Calculations on a Lu-on-Hf substitution adjacent to a La-on-Hf substitution in monoclinic hafnium dioxide (space group P2_1/c) (charge -1, spin 1/2, about C1 symmetry, nucleus: Lu with 7 O at 2.13 to 2.47 Å, part of the defect, 2.14 Å from the atom with the most spin) with DD-PBE0 on HSE06 geometries (remark: this charge is never the stable one) yield a net spin on the atom (in its Voronoi cell) of -0.004 electrons. Calculations on a B-on-C substitution adjacent to an Al-on-Si substitution in 4H-carborundum (4H polytype, charge +1, spin 1/2, on the hexagonal site of Si and the quasi-cubic site of C, about Cs symmetry, nucleus: Si with 3 C at 1.86 to 1.90 Å and 1 B at 1.96 Å, 1.96 Å from the atom with the most spin, mean of 2 alike) with r²SCAN on HSE06 geometries (remark: this charge is never the stable one; probably depends on the cell's size; a mean over unlike nuclei or directions) yield a net spin on the atom (in its Voronoi cell) of 0.023 electrons.